Within HSE06 hybrid DFT, Cd₂Mg₄S₅O (space group Cm) (remark: doubtful: it includes the strain energy of another functional's geometry) is found to have an energy of mixing from CdMg2O3 and CdMg2S3 in the P3m1 structure of 44.81 meV/atom.